{"compound": "C₅Ta₂Zr₃(100)", "space_group": "R3̄m", "system": "slab thickness = 11.2 Å", "method": "DFT (PBE)", "surface energy γ [J/m^2]": 4.02}
{"compound": "LaNO₄(110)", "space_group": "I4₁/amd", "system": "slab thickness = 7.5 Å", "method": "MACE-MPA-0 (machine-learned potential)", "surface energy γ [J/m^2]": 0.56}
{"compound": "ordered In₀.₄Ga₀.₆As(100)", "space_group": "I4̄m2", "system": "slab thickness = 4.1 Å", "method": "DFT (PBEsol)", "surface energy γ [J/m^2]": 0.51}
{"compound": "In2PAs", "space_group": "R3m", "system": "(11-20) surface, 4.2 Å film", "method": "PET-OMAD-S+D3(BJ) (machine-learned potential)", "surface energy γ [J/m^2]": 0.75}